{"formula": "La2ScAlO6", "sg": "R-3", "xc": "MACE-MPA-0 (machine-learned potential)", "shear modulus (VRH average) [GPa]": 69.48, "aggregate Young's modulus Y (VRH) [GPa]": 183.9, "single-crystal elastic constant C11 [GPa]": 295.8, "single-crystal elastic constant C12 [GPa]": 140.4, "single-crystal elastic constant C13 [GPa]": 100.2, "single-crystal elastic constant C33 [GPa]": 292.7}